We ran PBEsol on Pb2LaNbS3O3 in Pmm2, no. 25 and found that its mean nearest-neighbor distance d_NN(S) is 2.593 Å.
When SnSi2S5O in P1, no. 1 is calculated with PBEsol, the mean nearest-neighbor distance d_NN(S) is 2.132 Å.
When Sn2Ge2Te3S3 in P2_1, no. 4 is calculated with rVV10, the mean nearest-neighbor distance d_NN(S) is 2.288 Å and the mean nearest-neighbor distance d_NN(Te) is 2.644 Å.
We ran PBEsol on Rb2N2O3Se2S in Pm and found that its mean nearest-neighbor distance d_NN(S) is 1.714 Å and its mean nearest-neighbor distance d_NN(Se) is 1.895 Å.